First-principles data

With r²SCAN+rVV10, we obtain for the (11-20) surface plane of As1 Ca1 Cu1 (P-6m2) (8.1 Å thick film) (remark: doubtful: it includes the strain energy of another functional's geometry) an E_surf of 1.21 J m-2.
With SevenNet-l3i5 (machine-learned potential), we obtain for the (100) surface plane of Ru2 Si2 U1 (I4/mmm) (8.2 Å thick film) (remark: not the ground state) an E_surf of 1.90 J m-2.
Calculations on the (10-10) surface plane of Co1 Ga1 Y1 (P-62m) (17.9 Å thick film) with DFT-r2SCAN yield an E_surf of 1.59 J m-2.
With AM05, we obtain for the (100) surface plane of Pb5 S4 Se1 (I4/m) (9.4 Å thick film) (remark: doubtful: it includes the strain energy of another functional's geometry) an E_surf of 0.32 J m-2.
With DFT-r2SCAN, we obtain for the (010) surface plane of Ni5 Si2 (Cccm) (11.0 Å thick film) an E_surf of 2.30 J m-2.
With PET-OMat-S (machine-learned potential), we obtain for the (010) surface of YScMn2CSi2 (Cm) (3.7 Å film) an E_surf of 1.88 J m-2.
Calculations on the (100) surface plane of Ag3 Mg4 (I4/mmm) (5.0 Å thick film) with DFT-HSE06 (remark: doubtful: it includes the strain energy of another functional's geometry) yield an E_surf of 0.99 J m-2.
With DFT-r2SCAN, we obtain for the (100) surface of BaNiO2 (Cmcm) (8.4 Å film) an E_surf of 1.37 J m-2.
Calculations on the (10-10) surface plane of Hf1 In1 Ir1 (P-62m) (22.1 Å thick film) with PET-MAD-S 1.6 (machine-learned potential) yield an E_surf of 1.99 J m-2.
Calculations on the (11-20) surface plane of K1 P2 Rb1 Zn2 (P-3m1) (6.1 Å thick film) with HSE12 (remark: doubtful: it includes the strain energy of another functional's geometry) yield an E_surf of 0.53 J m-2.
Calculations on the (010) surface plane of Ag1 F1 O1 (C2/m) (7.2 Å thick film) with DFT-PBEsol (remark: doubtful: the cell's symmetry or starting geometry may have kept it from a lower structure) yield an E_surf of 0.20 J m-2.
Calculations on the (110) surface of MgTaPt2 (P4/mmm) (12.1 Å film) with DFT-r2SCAN yield an E_surf of 2.06 J m-2.
Calculations on the (100) surface plane of Cl1 Mn1 O3 Sr2 (P4/nmm) (5.8 Å thick film) with r²SCAN+rVV10 (remark: doubtful: it includes the strain energy of another functional's geometry) yield an E_surf of 1.12 J m-2.
With DFT-HSE06, we obtain for the (010) surface plane of K2 Pd1 S2 (Cmc21) (5.7 Å thick film) an E_surf of 0.35 J m-2.
With DFT-r2SCAN, we obtain for the (101) surface plane of Ca4 In1 Sb1 (P4/mmm) (8.6 Å thick film) an E_surf of 0.48 J m-2.
Calculations on the (110) surface plane of Al1 Mo1 Ti1 W1 (F-43m) (8.8 Å thick film) with DFT-HSE06 (remark: doubtful: it includes the strain energy of another functional's geometry) yield an E_surf of 2.34 J m-2.
With SevenNet-l3i5 (machine-learned potential), we obtain for the (11-20) surface plane of Ac1 Cs1 S2 (R-3m) (4.4 Å thick film) an E_surf of 0.41 J m-2.
With r²SCAN+SOC, we obtain for the (10-10) surface plane of Ag2 In3 La3 Rh1 (P-62m) (13.0 Å thick film) (remark: doubtful: it includes the strain energy of another functional's geometry) an E_surf of 0.86 J m-2.
With DFT-PBEsol, we obtain for the (010) surface of Mg2CdS2Se (Cmc21) (3.6 Å film) an E_surf of 0.40 J m-2.
With PET-OMAD-S (machine-learned potential), we obtain for the (001) surface of Ta6Nb5 (C2/m) (12.4 Å film) an E_surf of 2.63 J m-2.
With DFT-PBEsol, we obtain for the (100) surface plane of Cd2 Hg1 Mg2 Te5 (Imm2) (4.6 Å thick film) an E_surf of 0.25 J m-2.
Calculations on the (100) surface plane of Ga3 V5 (I-4m2) (9.1 Å thick film) with N12 (remark: doubtful: it includes the strain energy of another functional's geometry) yield an E_surf of 2.38 J m-2.
With HISS, we obtain for the (100) surface plane of Pt1 Rh3 (I4/mmm) (7.6 Å thick film) (remark: doubtful: it includes the strain energy of another functional's geometry) an E_surf of 2.72 J m-2.
Calculations on the (001) surface plane of Bi1 O2 (C2/c) (14.6 Å thick film) with SevenNet-0 (machine-learned potential) yield an E_surf of 0.82 J m-2.